Calculated properties

A free-standing 2D crystal of BiSbTe3 (+1.5% equibiaxial in-plane strain) was studied in WC, where its electron affinity equals 4.42 eV.